Computed values

Task: estimate the PBE0-D3(BJ)/SMD//B3LYP-D4 result for the aqueous cleavage of the Si-Si bond of Si(OH)-Si across the dimer of a nine-atom cage cut from Si(100) and capped with H (a cluster model of silicon) by HF2⁻ (3 further explicit waters, etchant at 1 mol/L, associative path) (remark: this method missed its lab check).
Answer: G<sub>rel</sub> of the product complex (25 °C, reference: infinitely separated reactants) -53.6 kJ mol⁻¹

Q: What does DLPNO-CCSD(T)/CBS//B3LYP-D4 plus ωB97M-V/SMD solvation give for the aqueous cleavage of the Si-B bond of Si(OH)3-BH3⁻ (a cluster model of boron-doped silicon) by water (extra explicit H2O: 3, medium: pure water, mechanism: direct with no adduct) (remark: this method missed its lab check)?
A: The G<sub>rel</sub> of the product complex (25 °C, reference: infinitely separated reactants) is -88.4 kJ mol⁻¹.

Q: What does PBE0-D3(BJ)/SMD//B3LYP-D4 give for the aqueous cleavage of the Si-O bond of Si(OH)2-O in the ring Si(OH)2O(SiH2O)3 (a cluster model of SiO2) by HF (3 additional explicit H₂O, etchant at 1 mol L⁻¹, associative reaction path) (remark: this method missed its lab check)?
A: The G<sub>rel</sub> of the product complex (25 °C, reference: infinitely separated reactants) is 8.2 kJ mol⁻¹.

Q: What does PBE0-D3(BJ)/SMD//B3LYP-D4 give for F⁻-induced Ge–Si bond scission in the SiGe model cluster Ge(OH)<sub>3</sub>-SiH<sub>3</sub> in water (3 additional explicit H₂O, etchant at 1 mol L⁻¹, associative reaction path) (remark: this method missed its lab check)?
A: The G<sub>rel</sub> of the product complex (25 °C, reference: infinitely separated reactants) is 12.8 kJ mol⁻¹.

Task: estimate the ωB97M-V/C-PCM//B3LYP-D4 result for F⁻-induced Si–Ge bond scission in the SiGe model cluster Si(OH)<sub>3</sub>-GeH<sub>3</sub> in water (3 additional explicit H₂O, etchant at 1 mol L⁻¹, associative reaction path) (remark: this method missed its lab check).
Answer: G<sub>rel</sub> of the product complex (25 °C, reference: infinitely separated reactants) -65.7 kJ mol⁻¹

Q: What does LC-ωPBE-D3(BJ)/SMD//B3LYP-D4 give for F⁻-mediated Si–N bond scission in aqueous solution at a Si(NH<sub>2</sub>)-NH vertex of the Si<sub>4</sub>(NH)<sub>6</sub> cage (silicon nitride cluster model, H on the other vertices) (3 additional explicit H₂O, etchant at 1 mol L⁻¹, associative reaction path) (remark: this method missed its lab check)?
A: The G<sub>rel</sub> of the product complex (25 °C, reference: infinitely separated reactants) is -12.6 kJ mol⁻¹.

Task: estimate the PBE0-D3(BJ)/SMD//B3LYP-D4 result for the aqueous Ge–O cleavage reaction between NH<sub>2</sub>OH (reacting at its O site) and Ge(OH)<sub>3</sub>-OGe(OH)<sub>3</sub> (a molecular model of GeO<sub>2</sub>) (3 additional explicit H₂O, etchant at 1 mol L⁻¹, associative reaction path) (remark: this method missed its lab check).
Answer: G<sub>rel</sub> of the product complex (25 °C, reference: infinitely separated reactants) 18.3 kJ mol⁻¹

Q: What does ωB97M-V/C-PCM//B3LYP-D4 give for the aqueous cleavage of the Al-O bond of Al(OH)2(H2O)-OSi(OH)3 (a cluster model of a silicate of Al) by HO2⁻ (keeping its O-O bond) (explicit solvation by 3 further H2O, 1 mol dm⁻³ etchant, mechanism in which the metal first coordinates the new ligand) (remark: this method missed its lab check; includes the metal's uptake of water; the metal may hold too few waters; forms with a further bridge, which can be much lower, were left out)?
A: The G<sub>rel</sub> of the product complex (25 °C, reference: infinitely separated reactants) is -54.5 kJ mol⁻¹.

Q: What does ωB97M-V/SMD//B3LYP-D4 give for the aqueous reaction Si(NH<sub>2</sub>)(OH)<sub>2</sub>-N(SiH<sub>3</sub>)<sub>2</sub> + HF + H<sub>3</sub>O⁺ (Si–N cleavage, silicon nitride cluster model) (microsolvated by 3 additional H2O, c(preassociated etchant) = 1 mol/L, associative path) (remark: this method missed its lab check)?
A: The G<sub>rel</sub> of the product complex (25 °C, reference: infinitely separated reactants) is -81.4 kJ mol⁻¹.

Q: What does LC-ωPBE-D3(BJ)/SMD//B3LYP-D4 give for the aqueous cleavage of the In-O bond of In(OH)2(H2O)-OZn(OH)(H2O)2 (a cluster model of an oxide of In, Ga, Zn or Sn, such as IGZO or ITO) by oxalic acid (3 further explicit waters, etchant at 1 mol/L, a path on which the metal first binds the new group) (remark: this method missed its lab check; includes the metal's uptake of water; the metal may hold too few waters; forms with a further bridge, which can be much lower, were left out)?
A: The G<sub>rel</sub> of the product complex (25 °C, reference: infinitely separated reactants) is -66.8 kJ mol⁻¹.

Task: estimate the ωB97M-V/SMD//B3LYP-D4 result for F⁻-induced Si–O bond scission in the SiO<sub>2</sub> model cluster Si(OH)F<sub>2</sub>-OSi(OH)<sub>3</sub> in water (3 additional explicit H₂O, etchant at 1 mol L⁻¹, associative reaction path) (remark: this method missed its lab check).
Answer: G<sub>rel</sub> of the product complex (25 °C, reference: infinitely separated reactants) -18.6 kJ mol⁻¹

Task: estimate the r2SCAN-D4/SMD//B3LYP-D4 result for Si–N scission by HF(aq) at Si(NH<sub>2</sub>)<sub>2</sub>-NH in cyclo-Si(NH<sub>2</sub>)<sub>2</sub>NH(SiH<sub>2</sub>NH)<sub>3</sub> (Si3N4 cluster model) (3 additional explicit H₂O, etchant at 1 mol L⁻¹, associative reaction path) (remark: this method missed its lab check).
Answer: G<sub>rel</sub> of the product complex (25 °C, reference: infinitely separated reactants) -78.0 kJ mol⁻¹